1. zinc-blende GeSi (space group F-43m), Ca on Ge's site, ordered model, charge -2, Ca relaxed off the site: r²SCAN Ca off-site displacement Δr 0.97 Å